First-principles data

NaInSb3As in Pnma | DFT (r2SCAN) | magnetic moment 0.0 μB/atom